Relaxed structures from a DFT study of an ordered alloy with Cu on 1 of 8 Ti sites in TiN (Fm-3m); neutral Ti7CuN8 cell of symmetry R3m, in tension along [100]

They can include metastable forms, forms that only their symmetry keeps from distorting, and reference structures, such as a clean host or a free molecule. Many lattices were held, and may come from another functional.

The crystal with its guest (Ti7CuN8), relaxed in r2SCAN with the lattice free:
{"group": "R3m", "cell": {"a": 5.995, "c": 14.704}, "sites": [["Cu", "3a", 0, 0, 0.0201], ["N", "3a", 0, 0, 0.2477], ["N", "3a", 0, 0, 0.7479], ["N", "9b", 0.0081, 0.504, 0.245], ["N", "9b", 0.1735, 0.347, 0.0833], ["Ti", "3a", 0, 0, 0.4977], ["Ti", "9b", 0.0047, 0.5023, 0.4995], ["Ti", "9b", 0.1668, 0.3336, 0.3305]]}

The crystal with its guest (Ti7CuN8), relaxed in r2SCAN with its tensile strain held at 1% and its other strains free:
{"group": "Cm", "cell": {"a": 10.442, "b": 5.979, "c": 5.983, "beta": 124.88}, "sites": [["Cu", "2a", 0.0286, 0, 0.0634], ["N", "2a", 0.2405, 0.5, 0.7365], ["N", "2a", 0.2488, 0, 0.7454], ["N", "2a", 0.2489, 0.5, 0.246], ["N", "2a", 0.2601, 0, 0.255], ["N", "4b", 0.497, 0.241, 0.2508], ["N", "4b", 0.4977, 0.2445, 0.7376], ["Ti", "2a", 0.4978, 0.5, 0.4988], ["Ti", "2a", 0.498, 0, 0.994], ["Ti", "2a", 0.4991, 0, 0.4949], ["Ti", "4b", 0.2481, 0.2507, 0.9934], ["Ti", "4b", 0.2527, 0.2535, 0.5021]]}

The crystal with its guest (Ti7CuN8), relaxed in r2SCAN with its tensile strain held at 2.5% and its other strains free:
{"group": "Cm", "cell": {"a": 10.534, "b": 5.957, "c": 5.96, "beta": 124.38}, "sites": [["Cu", "2a", 0.0356, 0, 0.0602], ["N", "2a", 0.2379, 0.5, 0.7354], ["N", "2a", 0.2484, 0, 0.7457], ["N", "2a", 0.2484, 0.5, 0.2464], ["N", "2a", 0.2622, 0, 0.2588], ["N", "4b", 0.4955, 0.2426, 0.249], ["N", "4b", 0.4965, 0.2452, 0.738], ["Ti", "2a", 0.4967, 0.5, 0.4961], ["Ti", "2a", 0.497, 0, 0.9944], ["Ti", "2a", 0.4993, 0, 0.4953], ["Ti", "4b", 0.2481, 0.2512, 0.994], ["Ti", "4b", 0.2537, 0.2532, 0.504]]}

The crystal with its guest (Ti7CuN8), relaxed in r2SCAN with its tensile strain held at 5% and its other strains free:
{"group": "Cm", "cell": {"a": 10.697, "b": 5.927, "c": 5.928, "beta": 123.63}, "sites": [["Cu", "2a", 0.042, 0, 0.056], ["N", "2a", 0.2343, 0.5, 0.733], ["N", "2a", 0.2481, 0.5, 0.247], ["N", "2a", 0.2481, 0, 0.7462], ["N", "2a", 0.2637, 0, 0.2623], ["N", "4b", 0.4931, 0.2441, 0.2463], ["N", "4b", 0.4947, 0.2459, 0.738], ["Ti", "2a", 0.0009, 0.5, 0.4966], ["Ti", "2a", 0.4948, 0.5, 0.493], ["Ti", "2a", 0.4953, 0, 0.9941], ["Ti", "4b", 0.2487, 0.2511, 0.9958], ["Ti", "4b", 0.2564, 0.2521, 0.5069]]}

The crystal with its guest (Ti7CuN8), relaxed in r2SCAN with its tensile strain held at 7.5% and its other strains free:
{"group": "Cm", "cell": {"a": 10.857, "b": 5.901, "c": 5.905, "beta": 122.87}, "sites": [["Cu", "2a", 0.0452, 0, 0.027], ["N", "2a", 0.2302, 0.5, 0.7325], ["N", "2a", 0.248, 0.5, 0.2486], ["N", "2a", 0.2482, 0, 0.7508], ["N", "2a", 0.2631, 0, 0.2639], ["N", "4b", 0.4871, 0.2445, 0.7345], ["N", "4b", 0.4922, 0.2465, 0.2484], ["Ti", "2a", 0.0023, 0.5, 0.5092], ["Ti", "2a", 0.49, 0.5, 0.4923], ["Ti", "2a", 0.4911, 0, 0.9934], ["Ti", "4b", 0.2495, 0.2502, 0.5016], ["Ti", "4b", 0.2625, 0.2516, 0.0125]]}

The crystal with its guest (Ti7CuN8), relaxed in r2SCAN with its tensile strain held at 10% and its other strains free:
{"group": "Cm", "cell": {"a": 11.027, "b": 5.877, "c": 5.878, "beta": 122.21}, "sites": [["Cu", "2a", 0.0468, 0, 0.046], ["N", "2a", 0.2267, 0.5, 0.7276], ["N", "2a", 0.2499, 0.5, 0.2505], ["N", "2a", 0.251, 0, 0.7517], ["N", "2a", 0.2622, 0, 0.2629], ["N", "4b", 0.4862, 0.2459, 0.7326], ["N", "4b", 0.4866, 0.246, 0.2413], ["Ti", "2a", 0.0062, 0.5, 0.5084], ["Ti", "2a", 0.4821, 0.5, 0.4825], ["Ti", "2a", 0.4834, 0, 0.9848], ["Ti", "4b", 0.261, 0.2499, 0.5116], ["Ti", "4b", 0.2625, 0.2502, 0.0132]]}

The crystal with its guest (Ti7CuN8), relaxed in r2SCAN with its tensile strain held at 6.25% and its other strains free:
{"group": "Cm", "cell": {"a": 10.779, "b": 5.914, "c": 5.916, "beta": 123.28}, "sites": [["Cu", "2a", 0.0435, 0, 0.0262], ["N", "2a", 0.2319, 0.5, 0.7337], ["N", "2a", 0.2477, 0.5, 0.2486], ["N", "2a", 0.2478, 0, 0.7501], ["N", "2a", 0.2632, 0, 0.2644], ["N", "4b", 0.4898, 0.2443, 0.737], ["N", "4b", 0.493, 0.2463, 0.2496], ["Ti", "2a", 0.0009, 0.5, 0.5067], ["Ti", "2a", 0.4921, 0.5, 0.4942], ["Ti", "2a", 0.493, 0, 0.9948], ["Ti", "4b", 0.2484, 0.2508, 0.5011], ["Ti", "4b", 0.2591, 0.252, 0.0088]]}

The crystal with its guest (Ti7CuN8), relaxed in r2SCAN with its tensile strain held at 9.38% and its other strains free:
{"group": "Cm", "cell": {"a": 10.971, "b": 5.882, "c": 5.887, "beta": 122.26}, "sites": [["Cu", "2a", 0.0471, 0, 0.0279], ["N", "2a", 0.2275, 0.5, 0.7306], ["N", "2a", 0.249, 0.5, 0.249], ["N", "2a", 0.2496, 0, 0.7527], ["N", "2a", 0.2628, 0, 0.2625], ["N", "4b", 0.4831, 0.2449, 0.7307], ["N", "4b", 0.4913, 0.2469, 0.2474], ["Ti", "2a", 0.0042, 0.5, 0.5121], ["Ti", "2a", 0.4853, 0.5, 0.4883], ["Ti", "2a", 0.4873, 0, 0.9895], ["Ti", "4b", 0.2516, 0.2498, 0.5031], ["Ti", "4b", 0.268, 0.2509, 0.0183]]}

The crystal with its guest (Ti7CuN8), relaxed in r2SCAN with its tensile strain held at 8.75% and its other strains free:
{"group": "Cm", "cell": {"a": 10.933, "b": 5.889, "c": 5.892, "beta": 122.47}, "sites": [["Cu", "2a", 0.0467, 0, 0.0283], ["N", "2a", 0.2283, 0.5, 0.7311], ["N", "2a", 0.249, 0.5, 0.2491], ["N", "2a", 0.2493, 0, 0.7521], ["N", "2a", 0.2629, 0, 0.263], ["N", "4b", 0.4845, 0.2448, 0.7322], ["N", "4b", 0.4915, 0.2468, 0.2476], ["Ti", "2a", 0.0037, 0.5, 0.5109], ["Ti", "2a", 0.4869, 0.5, 0.4899], ["Ti", "2a", 0.4883, 0, 0.9902], ["Ti", "4b", 0.2509, 0.2499, 0.5025], ["Ti", "4b", 0.266, 0.2512, 0.0162]]}

The crystal with its guest (Ti7CuN8), relaxed in r2SCAN with its tensile strain held at 12.5% and its other strains free:
{"group": "Cm", "cell": {"a": 11.193, "b": 5.858, "c": 5.853, "beta": 121.52}, "sites": [["Cu", "2a", 0.4513, 0.5, 0.952], ["N", "2a", 0.2386, 0.5, 0.7387], ["N", "2a", 0.2471, 0.5, 0.2471], ["N", "2a", 0.2478, 0, 0.7479], ["N", "2a", 0.2749, 0, 0.2748], ["N", "4b", 0.0153, 0.2546, 0.7606], ["N", "4b", 0.0156, 0.2546, 0.2704], ["Ti", "2a", 0.0225, 0.5, 0.0223], ["Ti", "2a", 0.0233, 0, 0.5234], ["Ti", "2a", 0.4885, 0, 0.4883], ["Ti", "4b", 0.2326, 0.2507, 0.9819], ["Ti", "4b", 0.233, 0.2507, 0.4839]]}

The crystal with its guest (Ti7CuN8), relaxed in r2SCAN with its tensile strain held at 15% and its other strains free:
{"group": "Cm", "cell": {"a": 11.366, "b": 5.836, "c": 5.837, "beta": 120.89}, "sites": [["Cu", "2a", 0.0491, 0, 0.0489], ["N", "2a", 0.2225, 0.5, 0.7234], ["N", "2a", 0.254, 0.5, 0.2547], ["N", "2a", 0.2545, 0, 0.7553], ["N", "2a", 0.2581, 0, 0.2588], ["N", "4b", 0.4809, 0.2448, 0.7264], ["N", "4b", 0.4813, 0.2447, 0.2372], ["Ti", "2a", 0.0151, 0.5, 0.516], ["Ti", "2a", 0.4721, 0.5, 0.4727], ["Ti", "2a", 0.4725, 0, 0.9733], ["Ti", "4b", 0.2695, 0.2486, 0.5187], ["Ti", "4b", 0.2698, 0.2486, 0.022]]}

The crystal with its guest (Ti7CuN8), relaxed in PBEsol with the lattice free:
{"group": "R3m", "cell": {"a": 5.956, "c": 14.616}, "sites": [["Cu", "3a", 0, 0, 0.0216], ["N", "3a", 0, 0, 0.2475], ["N", "3a", 0, 0, 0.7477], ["N", "9b", 0.0065, 0.5032, 0.2452], ["N", "9b", 0.1734, 0.3467, 0.083], ["Ti", "3a", 0, 0, 0.4981], ["Ti", "9b", 0.0001, 0.5001, 0.9971], ["Ti", "9b", 0.0044, 0.5022, 0.4992]]}

The crystal with its guest (Ti7CuN8), relaxed in PBEsol with its tensile strain held at 1% and its other strains free:
{"group": "Cm", "cell": {"a": 10.373, "b": 5.94, "c": 5.946, "beta": 124.85}, "sites": [["Cu", "2a", 0.0308, 0, 0.0673], ["N", "2a", 0.2414, 0.5, 0.7373], ["N", "2a", 0.2485, 0, 0.7449], ["N", "2a", 0.2486, 0.5, 0.2455], ["N", "2a", 0.2601, 0, 0.2546], ["N", "4b", 0.4966, 0.2415, 0.2495], ["N", "4b", 0.4973, 0.2457, 0.7381], ["Ti", "2a", 0.4976, 0.5, 0.4976], ["Ti", "2a", 0.4978, 0, 0.994], ["Ti", "2a", 0.4995, 0, 0.4962], ["Ti", "4b", 0.2481, 0.2505, 0.9933], ["Ti", "4b", 0.2523, 0.2534, 0.5013]]}

The crystal with its guest (Ti7CuN8), relaxed in PBEsol with its tensile strain held at 2.5% and its other strains free:
{"group": "Cm", "cell": {"a": 10.465, "b": 5.919, "c": 5.922, "beta": 124.36}, "sites": [["Cu", "2a", 0.0376, 0, 0.063], ["N", "2a", 0.2389, 0.5, 0.7363], ["N", "2a", 0.2481, 0, 0.7453], ["N", "2a", 0.2481, 0.5, 0.2459], ["N", "2a", 0.2624, 0, 0.2588], ["N", "4b", 0.4952, 0.2433, 0.2477], ["N", "4b", 0.4961, 0.2463, 0.7384], ["Ti", "2a", 0.4966, 0.5, 0.4953], ["Ti", "2a", 0.4968, 0, 0.9947], ["Ti", "2a", 0.4999, 0, 0.4968], ["Ti", "4b", 0.248, 0.251, 0.994], ["Ti", "4b", 0.253, 0.2529, 0.5029]]}

The crystal with its guest (Ti7CuN8), relaxed in PBEsol with its tensile strain held at 5% and its other strains free:
{"group": "Cm", "cell": {"a": 10.627, "b": 5.891, "c": 5.893, "beta": 123.62}, "sites": [["Cu", "2a", 0.4562, 0.5, 0.9413], ["N", "2a", 0.2364, 0.5, 0.7373], ["N", "2a", 0.253, 0.5, 0.2542], ["N", "2a", 0.2531, 0, 0.7535], ["N", "2a", 0.2654, 0, 0.2658], ["N", "4b", 0.0065, 0.253, 0.2615], ["N", "4b", 0.0078, 0.2549, 0.7549], ["Ti", "2a", 0.0054, 0.5, 0.0056], ["Ti", "2a", 0.0057, 0, 0.5074], ["Ti", "2a", 0.4998, 0, 0.5025], ["Ti", "4b", 0.2455, 0.2478, 0.4943], ["Ti", "4b", 0.2524, 0.2489, 0.0045]]}

The crystal with its guest (Ti7CuN8), relaxed in PBEsol with its tensile strain held at 7.5% and its other strains free:
{"group": "Cm", "cell": {"a": 10.794, "b": 5.865, "c": 5.869, "beta": 122.92}, "sites": [["Cu", "2a", 0.0482, 0, 0.0287], ["N", "2a", 0.2313, 0.5, 0.7334], ["N", "2a", 0.2475, 0.5, 0.2482], ["N", "2a", 0.2476, 0, 0.7502], ["N", "2a", 0.2643, 0, 0.2655], ["N", "4b", 0.4875, 0.2456, 0.7363], ["N", "4b", 0.4918, 0.2478, 0.2471], ["Ti", "2a", 0.0014, 0.5, 0.5072], ["Ti", "2a", 0.4911, 0.5, 0.4943], ["Ti", "2a", 0.4921, 0, 0.9935], ["Ti", "4b", 0.2484, 0.2506, 0.501], ["Ti", "4b", 0.261, 0.252, 0.0108]]}

The crystal with its guest (Ti7CuN8), relaxed in PBEsol with its tensile strain held at 6.25% and its other strains free:
{"group": "Cm", "cell": {"a": 10.711, "b": 5.878, "c": 5.88, "beta": 123.28}, "sites": [["Cu", "2a", 0.4535, 0.5, 0.9369], ["N", "2a", 0.2358, 0.5, 0.7363], ["N", "2a", 0.2528, 0.5, 0.2542], ["N", "2a", 0.2529, 0, 0.753], ["N", "2a", 0.2669, 0, 0.2676], ["N", "4b", 0.0073, 0.2526, 0.262], ["N", "4b", 0.01, 0.2545, 0.7576], ["Ti", "2a", 0.0066, 0.5, 0.0068], ["Ti", "2a", 0.0072, 0, 0.5095], ["Ti", "2a", 0.4994, 0, 0.5031], ["Ti", "4b", 0.2426, 0.2478, 0.4913], ["Ti", "4b", 0.2522, 0.249, 0.0043]]}

The crystal with its guest (Ti7CuN8), relaxed in PBEsol with its tensile strain held at 8.75% and its other strains free:
{"group": "Cm", "cell": {"a": 10.87, "b": 5.853, "c": 5.859, "beta": 122.52}, "sites": [["Cu", "2a", 0.0501, 0, 0.0275], ["N", "2a", 0.2297, 0.5, 0.7322], ["N", "2a", 0.2482, 0.5, 0.2486], ["N", "2a", 0.2486, 0, 0.7518], ["N", "2a", 0.2643, 0, 0.2649], ["N", "4b", 0.4847, 0.2458, 0.7341], ["N", "4b", 0.4915, 0.2482, 0.2469], ["Ti", "2a", 0.0021, 0.5, 0.5088], ["Ti", "2a", 0.4883, 0.5, 0.4929], ["Ti", "2a", 0.4902, 0, 0.9914], ["Ti", "4b", 0.2484, 0.2503, 0.5009], ["Ti", "4b", 0.2651, 0.2518, 0.015]]}

The crystal with its guest (Ti7CuN8), relaxed in PBEsol with its tensile strain held at 12.5% and its other strains free:
{"group": "Cm", "cell": {"a": 11.124, "b": 5.821, "c": 5.822, "beta": 121.53}, "sites": [["Cu", "2a", 0.0505, 0, 0.0502], ["N", "2a", 0.2248, 0.5, 0.7258], ["N", "2a", 0.2514, 0.5, 0.2521], ["N", "2a", 0.252, 0, 0.7528], ["N", "2a", 0.2619, 0, 0.2625], ["N", "4b", 0.4835, 0.247, 0.7312], ["N", "4b", 0.4843, 0.247, 0.238], ["Ti", "2a", 0.0081, 0.5, 0.5094], ["Ti", "2a", 0.4776, 0.5, 0.4781], ["Ti", "2a", 0.4784, 0, 0.9795], ["Ti", "4b", 0.2646, 0.2498, 0.5151], ["Ti", "4b", 0.2655, 0.2499, 0.0164]]}

The crystal with its guest (Ti7CuN8), relaxed in PBEsol with its tensile strain held at 11.25% and its other strains free:
{"group": "Cm", "cell": {"a": 11.04, "b": 5.831, "c": 5.833, "beta": 121.86}, "sites": [["Cu", "2a", 0.449, 0.5, 0.9526], ["N", "2a", 0.2364, 0.5, 0.7363], ["N", "2a", 0.2474, 0.5, 0.2472], ["N", "2a", 0.2495, 0, 0.7494], ["N", "2a", 0.2733, 0, 0.2726], ["N", "4b", 0.0135, 0.2527, 0.7606], ["N", "4b", 0.0149, 0.2528, 0.2677], ["Ti", "2a", 0.0168, 0.5, 0.0157], ["Ti", "2a", 0.0194, 0, 0.5199], ["Ti", "2a", 0.4932, 0, 0.4921], ["Ti", "4b", 0.2356, 0.2495, 0.9858], ["Ti", "4b", 0.2371, 0.25, 0.487]]}

The crystal with its guest (Ti7CuN8), relaxed in PBEsol with its tensile strain held at 10.63% and its other strains free:
{"group": "Cm", "cell": {"a": 10.981, "b": 5.836, "c": 5.841, "beta": 121.89}, "sites": [["Cu", "2a", 0.0511, 0, 0.03], ["N", "2a", 0.227, 0.5, 0.7303], ["N", "2a", 0.2493, 0.5, 0.2489], ["N", "2a", 0.2505, 0, 0.7541], ["N", "2a", 0.2633, 0, 0.2625], ["N", "4b", 0.4809, 0.2461, 0.7303], ["N", "4b", 0.491, 0.2484, 0.2462], ["Ti", "2a", 0.0045, 0.5, 0.5115], ["Ti", "2a", 0.4833, 0.5, 0.4891], ["Ti", "2a", 0.4867, 0, 0.9873], ["Ti", "4b", 0.2504, 0.2497, 0.502], ["Ti", "4b", 0.2703, 0.2509, 0.0205]]}

The crystal with its guest (Ti7CuN8), relaxed in PBEsol with its tensile strain held at 10% and its other strains free:
{"group": "Cm", "cell": {"a": 10.944, "b": 5.842, "c": 5.847, "beta": 122.1}, "sites": [["Cu", "2a", 0.4483, 0.5, 0.9718], ["N", "2a", 0.2356, 0.5, 0.7366], ["N", "2a", 0.2492, 0.5, 0.2464], ["N", "2a", 0.2501, 0, 0.7511], ["N", "2a", 0.2715, 0, 0.269], ["N", "4b", 0.008, 0.2516, 0.7534], ["N", "4b", 0.0172, 0.254, 0.2685], ["Ti", "2a", 0.0112, 0.5, 0.0111], ["Ti", "2a", 0.0142, 0, 0.5095], ["Ti", "2a", 0.4957, 0, 0.4892], ["Ti", "4b", 0.2304, 0.2487, 0.981], ["Ti", "4b", 0.2501, 0.2501, 0.4989]]}

The crystal with its guest (Ti7CuN8), relaxed in RPBE with the lattice free:
{"group": "R3m", "cell": {"a": 6.058, "c": 14.867}, "sites": [["Cu", "3a", 0, 0, 0.9781], ["N", "3a", 0, 0, 0.2522], ["N", "3a", 0, 0, 0.7524], ["N", "9b", 0.0148, 0.5074, 0.2502], ["N", "9b", 0.1706, 0.3412, 0.0885], ["Ti", "3a", 0, 0, 0.5025], ["Ti", "9b", 0.0002, 0.5001, 0.0031], ["Ti", "9b", 0.1693, 0.3386, 0.8337]]}

The crystal with its guest (Ti7CuN8), relaxed in RPBE with its tensile strain held at 1% and its other strains free:
{"group": "Cm", "cell": {"a": 10.553, "b": 6.042, "c": 6.049, "beta": 124.86}, "sites": [["Cu", "2a", 0.4706, 0.5, 0.9308], ["N", "2a", 0.2402, 0.5, 0.7453], ["N", "2a", 0.2519, 0, 0.7542], ["N", "2a", 0.2521, 0.5, 0.255], ["N", "2a", 0.2602, 0, 0.2638], ["N", "4b", 0.0034, 0.2554, 0.2632], ["N", "4b", 0.0043, 0.2599, 0.7497], ["Ti", "2a", 0.0018, 0.5, 0.5061], ["Ti", "2a", 0.0029, 0.5, 0.0067], ["Ti", "2a", 0.0032, 0, 0.5011], ["Ti", "4b", 0.2474, 0.246, 0.4971], ["Ti", "4b", 0.2532, 0.2493, 0.0076]]}

The crystal with its guest (Ti7CuN8), relaxed in RPBE with its tensile strain held at 2.5% and its other strains free:
{"group": "Cm", "cell": {"a": 10.646, "b": 6.02, "c": 6.025, "beta": 124.37}, "sites": [["Cu", "2a", 0.037, 0, 0.0684], ["N", "2a", 0.2381, 0.5, 0.7351], ["N", "2a", 0.2483, 0, 0.7452], ["N", "2a", 0.2484, 0.5, 0.2461], ["N", "2a", 0.2626, 0, 0.2584], ["N", "4b", 0.4947, 0.2416, 0.2481], ["N", "4b", 0.4962, 0.2453, 0.7369], ["Ti", "2a", 0.4964, 0.5, 0.496], ["Ti", "2a", 0.4968, 0, 0.9938], ["Ti", "2a", 0.4993, 0, 0.4938], ["Ti", "4b", 0.247, 0.2511, 0.9923], ["Ti", "4b", 0.2551, 0.2536, 0.5052]]}

The crystal with its guest (Ti7CuN8), relaxed in RPBE with its tensile strain held at 5% and its other strains free:
{"group": "Cm", "cell": {"a": 10.811, "b": 5.988, "c": 5.993, "beta": 123.63}, "sites": [["Cu", "2a", 0.0437, 0, 0.068], ["N", "2a", 0.2345, 0.5, 0.7326], ["N", "2a", 0.2482, 0.5, 0.247], ["N", "2a", 0.2482, 0, 0.7454], ["N", "2a", 0.2641, 0, 0.262], ["N", "4b", 0.4912, 0.243, 0.2441], ["N", "4b", 0.4944, 0.2461, 0.7366], ["Ti", "2a", 0.0011, 0.5, 0.4941], ["Ti", "2a", 0.4941, 0.5, 0.4915], ["Ti", "2a", 0.495, 0, 0.9933], ["Ti", "4b", 0.2467, 0.2508, 0.9933], ["Ti", "4b", 0.2598, 0.2526, 0.5101]]}

The crystal with its guest (Ti7CuN8), relaxed in RPBE with its tensile strain held at 7.5% and its other strains free:
{"group": "Cm", "cell": {"a": 10.968, "b": 5.96, "c": 5.968, "beta": 122.83}, "sites": [["Cu", "2a", 0.4525, 0.5, 0.9808], ["N", "2a", 0.2356, 0.5, 0.7356], ["N", "2a", 0.251, 0.5, 0.248], ["N", "2a", 0.2512, 0, 0.7519], ["N", "2a", 0.2689, 0, 0.2665], ["N", "4b", 0.0066, 0.2531, 0.7502], ["N", "4b", 0.0145, 0.2564, 0.2676], ["Ti", "2a", 0.0077, 0.5, 0.0062], ["Ti", "2a", 0.0099, 0, 0.5067], ["Ti", "2a", 0.4971, 0, 0.4879], ["Ti", "4b", 0.2324, 0.2482, 0.9832], ["Ti", "4b", 0.2531, 0.25, 0.5013]]}

The crystal with its guest (Ti7CuN8), relaxed in RPBE with its tensile strain held at 10% and its other strains free:
{"group": "Cm", "cell": {"a": 11.144, "b": 5.938, "c": 5.94, "beta": 122.2}, "sites": [["Cu", "2a", 0.4524, 0.5, 0.954], ["N", "2a", 0.2376, 0.5, 0.7376], ["N", "2a", 0.2481, 0.5, 0.2477], ["N", "2a", 0.2503, 0, 0.7503], ["N", "2a", 0.2735, 0, 0.2734], ["N", "4b", 0.0147, 0.2543, 0.7598], ["N", "4b", 0.0153, 0.2545, 0.2695], ["Ti", "2a", 0.017, 0.5, 0.0174], ["Ti", "2a", 0.0198, 0, 0.5191], ["Ti", "2a", 0.4929, 0, 0.4927], ["Ti", "4b", 0.2362, 0.2501, 0.9858], ["Ti", "4b", 0.2376, 0.2501, 0.4878]]}

The crystal with its guest (Ti7CuN8), relaxed in RPBE with its tensile strain held at 6.25% and its other strains free:
{"group": "Cm", "cell": {"a": 10.893, "b": 5.974, "c": 5.98, "beta": 123.26}, "sites": [["Cu", "2a", 0.0453, 0, 0.0193], ["N", "2a", 0.232, 0.5, 0.7345], ["N", "2a", 0.2477, 0.5, 0.2484], ["N", "2a", 0.2479, 0, 0.7511], ["N", "2a", 0.2637, 0, 0.2651], ["N", "4b", 0.4877, 0.2434, 0.7351], ["N", "4b", 0.4931, 0.2465, 0.2506], ["Ti", "2a", 0.001, 0.5, 0.5096], ["Ti", "2a", 0.4913, 0.5, 0.4946], ["Ti", "2a", 0.493, 0, 0.9949], ["Ti", "4b", 0.2459, 0.2505, 0.4989], ["Ti", "4b", 0.2627, 0.2522, 0.0125]]}

The crystal with its guest (Ti7CuN8), relaxed in RPBE with its tensile strain held at 8.75% and its other strains free:
{"group": "Cm", "cell": {"a": 11.046, "b": 5.948, "c": 5.955, "beta": 122.43}, "sites": [["Cu", "2a", 0.048, 0, 0.0236], ["N", "2a", 0.2285, 0.5, 0.7316], ["N", "2a", 0.2491, 0.5, 0.2488], ["N", "2a", 0.2507, 0, 0.7545], ["N", "2a", 0.2632, 0, 0.2632], ["N", "4b", 0.4826, 0.2443, 0.7304], ["N", "4b", 0.4913, 0.247, 0.2486], ["Ti", "2a", 0.004, 0.5, 0.5119], ["Ti", "2a", 0.4841, 0.5, 0.4898], ["Ti", "2a", 0.489, 0, 0.9897], ["Ti", "4b", 0.2492, 0.2497, 0.5012], ["Ti", "4b", 0.269, 0.251, 0.0192]]}

The crystal with its guest (Ti7CuN8), relaxed in RPBE with its tensile strain held at 9.38% and its other strains free:
{"group": "Cm", "cell": {"a": 11.1, "b": 5.943, "c": 5.946, "beta": 122.35}, "sites": [["Cu", "2a", 0.0472, 0, 0.041], ["N", "2a", 0.2273, 0.5, 0.7289], ["N", "2a", 0.2485, 0.5, 0.2491], ["N", "2a", 0.2518, 0, 0.7532], ["N", "2a", 0.2628, 0, 0.2635], ["N", "4b", 0.4847, 0.2454, 0.7313], ["N", "4b", 0.4867, 0.246, 0.2426], ["Ti", "2a", 0.006, 0.5, 0.5081], ["Ti", "2a", 0.481, 0.5, 0.4828], ["Ti", "2a", 0.4861, 0, 0.987], ["Ti", "4b", 0.2598, 0.2498, 0.5107], ["Ti", "4b", 0.2637, 0.2502, 0.0145]]}

The crystal with its guest (Ti7CuN8), relaxed in RPBE with its tensile strain held at 9.06% and its other strains free:
{"group": "Cm", "cell": {"a": 11.075, "b": 5.947, "c": 5.95, "beta": 122.41}, "sites": [["Cu", "2a", 0.4519, 0.5, 0.9641], ["N", "2a", 0.2361, 0.5, 0.7363], ["N", "2a", 0.2481, 0.5, 0.2467], ["N", "2a", 0.2508, 0, 0.7511], ["N", "2a", 0.2715, 0, 0.27], ["N", "4b", 0.0113, 0.2537, 0.756], ["N", "4b", 0.0152, 0.2548, 0.2691], ["Ti", "2a", 0.012, 0.5, 0.0114], ["Ti", "2a", 0.0169, 0, 0.5156], ["Ti", "2a", 0.4939, 0, 0.4911], ["Ti", "4b", 0.2346, 0.2495, 0.9846], ["Ti", "4b", 0.2418, 0.2502, 0.4914]]}

The crystal with its guest (Ti7CuN8), relaxed in RPBE with its tensile strain held at 8.15% and its other strains free:
{"group": "Cm", "cell": {"a": 11.009, "b": 5.954, "c": 5.961, "beta": 122.63}, "sites": [["Cu", "2a", 0.0476, 0, 0.0228], ["N", "2a", 0.2293, 0.5, 0.7324], ["N", "2a", 0.2486, 0.5, 0.2487], ["N", "2a", 0.2495, 0, 0.7531], ["N", "2a", 0.2635, 0, 0.2639], ["N", "4b", 0.4836, 0.2441, 0.7314], ["N", "4b", 0.4916, 0.2468, 0.2486], ["Ti", "2a", 0.0031, 0.5, 0.5114], ["Ti", "2a", 0.4866, 0.5, 0.4909], ["Ti", "2a", 0.4899, 0, 0.9914], ["Ti", "4b", 0.2488, 0.2499, 0.501], ["Ti", "4b", 0.2673, 0.2513, 0.0176]]}

The crystal with its guest (Ti7CuN8), relaxed in RPBE with its tensile strain held at 11.56% and its other strains free:
{"group": "Cm", "cell": {"a": 11.248, "b": 5.924, "c": 5.925, "beta": 121.75}, "sites": [["Cu", "2a", 0.0472, 0, 0.0396], ["N", "2a", 0.2252, 0.5, 0.727], ["N", "2a", 0.2516, 0.5, 0.2524], ["N", "2a", 0.2524, 0, 0.7539], ["N", "2a", 0.2608, 0, 0.2618], ["N", "4b", 0.4828, 0.2448, 0.7291], ["N", "4b", 0.4847, 0.2452, 0.2411], ["Ti", "2a", 0.0104, 0.5, 0.5124], ["Ti", "2a", 0.4768, 0.5, 0.4779], ["Ti", "2a", 0.4777, 0, 0.9791], ["Ti", "4b", 0.2644, 0.249, 0.5146], ["Ti", "4b", 0.2672, 0.2493, 0.0191]]}

The crystal with its guest (Ti7CuN8), relaxed in RPBE with its tensile strain held at 14.06% and its other strains free:
{"group": "Cm", "cell": {"a": 11.422, "b": 5.905, "c": 5.905, "beta": 121.12}, "sites": [["Cu", "2a", 0.4498, 0.5, 0.9554], ["N", "2a", 0.2403, 0.5, 0.7402], ["N", "2a", 0.2451, 0.5, 0.2447], ["N", "2a", 0.2453, 0, 0.7453], ["N", "2a", 0.2762, 0, 0.2756], ["N", "4b", 0.0177, 0.2554, 0.7619], ["N", "4b", 0.0187, 0.2555, 0.2738], ["Ti", "2a", 0.0264, 0.5, 0.0259], ["Ti", "2a", 0.0266, 0, 0.5266], ["Ti", "2a", 0.4849, 0, 0.4843], ["Ti", "4b", 0.2293, 0.2514, 0.9777], ["Ti", "4b", 0.2305, 0.2515, 0.4818]]}
